DFT results

[DFT (r2SCAN)] CuAu-ordered GaAlAs2 [No. 115], Hf atom occupying an Al lattice site (Hf_Al), ordered alloy: shortest Hf–As separation, defect charge 0 = 2.57 Å, Δr(Hf) from the lattice site, q = 0 = 0.05 Å